First-principles data

orthorhombic Sb2Te3 (Fdd2), Sn on the Sb site, site fraction 1/12 / r²SCAN-L (remark: doubtful: it includes the strain energy of another functional's geometry) / substitution energy -0.33 eV
monoclinic Cd3Sn2PbAs3Sb3 (Cm) / DFT (PBEsol) / bulk modulus 44 GPa
tetragonal La2Ir4CoAs3 (P-4m2), neutral Ir-site vacancy (site 2 of 3), 30 atoms per supercell / r²SCAN+rVV10 / density of states within about 0.4 eV of the Fermi level 0.483 states/eV per atom / spin polarisation near the Fermi level -12.32 % / net spin moment of the cell 7.438 μB / largest spin moment on one atom 2.148 μB
tetragonal YSc2Ir3(110) (P4/mmm), 9.2 Å thick film / DFT (PBEsol) / work function 4.04 eV